Computed values

Task: estimate the r²SCAN+rVV10 result for CuGaP$_2$Cl$_4$ (Ccce).
Answer: effective mass of holes in the a direction 30 mₑ and c-axis hole mass m$_h$,c 37 mₑ

Task: estimate the DFT (r2SCAN) result for ordered V$_3$W$_{0.5}$Mo$_{1.5}$ (P2$_1$/m).
Answer: spontaneous magnetization 0.097 T and degree of spin polarisation at the Fermi energy -23 %

Task: estimate the r²SCAN shifted to the HSE06 gap result for Ga$_3$Sn$_5$F$_{19}$ (I4cm).
Answer: ordinary index n$_o$ at 589 nm (E ⊥ c) 1.73 and n$_c$(589 nm) 1.69

Q: What does DFT (r2SCAN) give for K$_2$UO$_4$ (Pbam)?
A: The conduction-band density-of-states effective mass is 18 mₑ, the conduction-band effective DOS at room temperature is 1.9e+21 per cm³, the splitting between the lowest and second-lowest conduction bands is 0.00 eV, the m$_h$ is 6.0 mₑ, the effective hole mass for density of states calculations is 5.6 mₑ and the N$_V$ (300 K) is 3.3e+20 per cm³.

Task: estimate the r²SCAN+U result for NaFe$_2$Mo$_2$O$_8$(OH)·H$_2$O (Cm).
Answer: number of electrons in occupied 1s states per H atom 0.3 and normalized first moment of the occupied H 1s projected density of states about the VBM -8.40 eV

Task: estimate the DFT (r2SCAN) result for LaScCu2As4 (P4mm).
Answer: atomic volume 18.9 Å³/atom

Task: estimate the DFT (r2SCAN) result for YFe$_2$GeSi (I4mm).
Answer: number of electrons in occupied 4d states per Y atom 2.3, yttrium 4d band centre (filled states only, Fermi level at zero) -2.77 eV, number of electrons in occupied 3d states per Fe atom 6.7, iron 3d band centre (filled states only, Fermi level at zero) -2.74 eV, number of electrons in occupied 4s states per Ge atom 1.3 and germanium 4s band centre (filled states only, Fermi level at zero) -9.42 eV

Task: estimate the r²SCAN shifted to the HSE06 gap result for NaBiCd$_2$F$_8$ (I4/mmm).
Answer: n$_∞$ 1.64, ion-clamped dielectric constant 2.68, RI at 589 nm 1.65, long-wavelength birefringence 0.011, birefringence (λ = 589 nm) 0.012 and constringence 48